DFT results

## Ti2Ni2Al in P4/mbm, (100) surface, 13.4 Å film
GGA-PBEsol results
N(E) within ~0.2 eV of E_F: 0.910 states/eV per atom

## Pt2MnZr in I-4m2, (100) face, d_slab = 3.9 Å
PBEsol+DMFT results
maximum long-time d-shell magnetic moment in the paramagnetic phase: 4.058 μB
largest equal-time local magnetic moment of any d shell: 4.125 μB

## CuNi2Co in P4/mmm, palladium-on-copper substitution, site fraction 1/8
r²SCAN results
substitution energy E_sub: 0.03 eV

## perovskite ZnGeO3 in Pnma, (001) face, d_slab = 10.0 Å
SCAN+rVV10 results
E_vac − E_CBM: 5.46 eV

## InNi2Lu2, thin film exposing the (100) face, ~7 Å thick, outermost Lu replaced by Y
r²SCAN results
N(E) within ~0.2 eV of E_F: 0.703 states/eV per atom

## Sr2Zr2Sb2OF2 in I4/mmm, neutral F interstitial, 36-atom cell
HSE12s results
N(E) within ~0.4 eV of E_F: 0.230 states/eV per atom

## BiPdBaSb in Cmcm
PET-OMat-S (machine-learned potential) results
remark: without LO-TO splitting
ω_max(Γ): 173 cm-1

## SnC2Si5 in P-42m
HSEsol results
calculated energy gap: 0.00 eV

## InZnMg3 in C2/m, neutral magnesium-site vacancy (next to 3 In, 7 Mg and 3 Zn), 30-atom simulation cell
r2SCAN+SOC results
N(E) within ~0.4 eV of E_F: 0.356 states/eV per atom

## Sc5AsTe5 in C2/m, neutral tellurium-site vacancy (site 3 of 3), 33-atom simulation cell
LDA results
N(E) within ~0.4 eV of E_F: 0.496 states/eV per atom

## Au5Ba2As3 in P-4m2
PET-OMat-S (machine-learned potential) results
bulk modulus: 63 GPa

## AuNa3K2O4 in C2/m, rubidium-on-potassium substitution, site fraction 1/6
r2SCAN0 results
calculated largest gap near E_F: 4.282 eV
calculated electronic gap between occupied and empty levels: 4.282 eV